Simulation summary

Gd4As3 (I-43d) | r²SCAN+rVV10 | D_calc 8.38 g cm⁻³ | formation energy with respect to competing phases 3 meV per atom | cohesive energy 5.27 eV/atom | density of states at the Fermi energy 0.13 per eV per atom
ScRhSi (Pnma), (101) face | RPBE | oxygen adsorption energy calculated with the RPBE functional -1.86 eV
AgZn2Al (Pmm2) | r2SCAN meta-GGA | formation enthalpy 0.01 eV/atom
SnGeTe3 (P-31m) | HSE06 hybrid DFT | computed bandgap 0.00 eV
Ba2TaN3 (C2/c) | r2SCAN meta-GGA | bulk elastic modulus 66 GPa
Cu2Al2TeSe3 (C2), (101) face | r²SCAN+rVV10 | E_surf 0.61 J/m^2
MgHf15Si16 (Cm), dilute Mg solute | r2SCAN meta-GGA | dissolution energy of the dopant 0.65 eV | dopant ΔH_sol at saturation 0.96 eV | ΔV per solute atom 1.3 Å^3 | binding energy of the impurity-vacancy pair 0.18 eV
Ni2TiSn (Fm-3m), (110) face | r2SCAN meta-GGA | E_ad (intact NH3, r2SCAN) -1.27 eV
Ca2GaPN4 (Pmn21), (110) face | r2SCAN meta-GGA | valence band maximum below the vacuum level 2.76 eV
TiAg3 (Pmmn) | r2SCAN meta-GGA | shear modulus G 42 GPa | Young's modulus (Y) 110 GPa
Cu2HfSe3 (C2/m) | r2SCAN meta-GGA | D_calc 7.21 g cm⁻³ | formation energy with respect to competing phases -2 meV per atom | cohesive energy 4.50 eV/atom
CoSi4 (I4/mmm) | r2SCAN meta-GGA | D_calc 4.08 g cm⁻³ | formation energy with respect to competing phases 130 meV per atom | cohesive energy 4.79 eV/atom | density of states at the Fermi energy 0.22 per eV per atom
MnFeCo2P2 (Pmc21) | r2SCAN meta-GGA | magnetic moment per atom 0.86 Bohr magnetons per atom
CuAg3In (Pnma) | r2SCAN meta-GGA | mean atomic volume 17.1 Å³/atom
VBe4 (I4/mmm) | r2SCAN meta-GGA | shear modulus G 94 GPa | Young's modulus (Y) 231 GPa
CrTaO4 (I41md) | r2SCAN meta-GGA | D_calc 7.57 g cm⁻³ | formation energy with respect to competing phases -17 meV per atom | cohesive energy 6.64 eV/atom